Calculations on InBa2Te4 [P21/m] with DFT-HSE06 yield a density of states within about 0.4 eV of the Fermi level of 0.063 states/eV per atom.
Calculations on a neutral Co vacancy (site 1 of 2) in RhCo3Al4 [P4/mmm] (32-atom cell) with DFT-r2SCAN (remark: doubtful: the cells may be in different spin or electronic states, so their differences needn't come from the stated change) yield a density of states within about 0.4 eV of the Fermi level of 0.317 states/eV per atom and a net spin moment of the cell of 3.175 μB.
Calculations on WTa2Zr2C5 [C2/m] with DFT-HSE06 yield a density of states within about 0.4 eV of the Fermi level of 0.265 states/eV per atom.
With DFT-r2SCAN, we obtain for the v(Al)^0 defect (site 2 of 10) in Al5Ag [P3m1] (48-site supercell) a density of states within about 0.4 eV of the Fermi level of 0.347 states/eV per atom.
Calculations on the Ga(Be) defect in HfBe2 [P6/mmm] (1 out of 24) with MS-B86bl yield a density of states within about 0.4 eV of the Fermi level of 0.526 states/eV per atom.
With DFT-HSE06, we obtain for the In(Sn) defect (6-fold site) in Sn4Rh6La [P-6m2] (doped with 25% indium) a density of states within about 0.4 eV of the Fermi level of 0.372 states/eV per atom.
Calculations on the Au(i)^0 defect in Au3Zr [Pmmn] (32-site supercell) with DFT-HSE06 yield a density of states within about 0.4 eV of the Fermi level of 0.318 states/eV per atom.
Calculations on the v(Al)^0 defect (site 1 of 3) in SnAl4Au3Y2 [P-4m2] (40-site supercell) with MS0 yield a density of states within about 0.4 eV of the Fermi level of 0.365 states/eV per atom.